Simulation summary

* Ga2Al3PAs4 [R3m], (11-20) surface, 8.0 Å film: HSE06 valence band maximum below the vacuum level 5.75 eV
* Np2TaRh9 [P-3m1]: PBEsol incompressibility 249 GPa
* Ti2Co3Al2 [R3m], (11-20) slab, d_slab = 6.9 Å: r2SCAN (remark: doubtful) calculated VBM–CBM gap 0.00 eV
* Ti5V7 [P-3m1], Ta substituting for Ti (next to 6 V), 1/15 substitution: PBEsol DOS near E_F (about ±0.4 eV) 1.768 states/eV per atom
* Nb2WTiO8 [Cmmm]: r2SCAN lattice parameter a 6.773 Å, cell length b 6.878 Å, length of lattice vector c 5.835 Å, crystal density 6.665 g/cc, mean distance to the closest neighbouring atom 1.951 Å, shortest interatomic distance 1.903 Å
* Pt3Si [Pnma], (100) surface, 8.3 Å film: HSE06 vacuum work function 4.97 eV
* Hf2ZrTi2S10 [P-3m1], neutral F interstitial defect, relative to the pure elements, supercell of 45 atoms: rVV10 defect formation enthalpy ΔH_f -1.32 eV
* SrCa3Ag4 [Pmm2], Zn substituting for Ag (next to 2 Ag, 6 Ca and 1 Sr), 1/16 substitution: r2SCAN DOS near E_F (about ±0.4 eV) 0.547 states/eV per atom
* TiV3 [P4/nmm], (001) slab, d_slab = 12.5 Å: HSE06 (remark: doubtful: it includes the strain energy of another functional's geometry) γ_surf 1.37 J m-2
* Ti5Cu2Al3 [P-1], neutral Ti-on-Al antisite (next to 3 Al, 1 Cu and 8 Ti), relative to the pure elements, supercell of 30 atoms: PBEsol defect formation enthalpy ΔH_f 1.06 eV
* TiNb [P4/mmm], (110) slab, d_slab = 9.7 Å: HSE12 vacuum work function 4.90 eV
* cesium trifluoromethoxide [P21/c], neutral F vacancy (4-fold site), 24-atom simulation cell: r2SCAN net magnetic moment of the simulation cell (spin only) 1 μ_B, largest atomic spin magnetic moment 0.216 μ_B
* silver chloride [P42/mnm], (100) slab, d_slab = 7.1 Å: HSE06 E_vac − E_CBM 3.88 eV; vs measured: AgCl (Fm-3m): electron affinity = 3 eV
* tungsten ditelluride [P-6m2], nanosheet, 2-layer stack: rVV10 valence band maximum below the vacuum level 4.78 eV
* Y2Cu2O5 [C2/m]: r2SCAN+D3(BJ) calculated VBM–CBM gap 0.00 eV
* SrAl2Te4, thin (100)-oriented layer, ≈12-Å-thick layer with the outermost Te substituted by S, indices in the ordered crystal's lattice basis: HSEsol E_vac − E_CBM 3.04 eV
* CaNi2Ga2 [I4/mmm], (100) slab, d_slab = 8.1 Å: rMS-RPBEl DOS near E_F (about ±0.2 eV) 0.564 states/eV per atom
* Sc4GeS3 [I4/mmm], (100) slab, d_slab = 10.5 Å: PBEsol γ_surf 0.70 J m-2
* Sc6SnSe5 [C2/m]: HSE06 DOS near E_F (about ±0.4 eV) 0.441 states/eV per atom
* CsCl-type LaTl, (110) slab, d_slab = 8.3 Å: HSE06 DOS near E_F (about ±0.2 eV) 1.190 states/eV per atom
* GeSi7 [P-4m2], neutral native Ge interstitial, in the germanium-rich limit, using a cell of 64 atoms: LAK (remark: doubtful: it includes the strain energy of another functional's geometry) defect formation enthalpy ΔH_f 5.26 eV
* Cd3Zn3SeTe5 [P3m1], neutral Cd-on-Te antisite (site 5 of 5), 36-atom cell: r2SCAN average outward relaxation of the first-neighbor shell around the defect -0.065 Å, largest displacement of a host atom 0.858 Å
* Ta2WC3 [I4/mmm], (001) slab, d_slab = 13.2 Å: MACE-MPA-0 (machine-learned potential) γ_surf 1.86 J m-2
* Mg3Pt12Bi [P4/mmm], Ag substituting for Pt (site 3 of 5), 1/24 substitution: HSE06 substitution energy E_sub 0.62 eV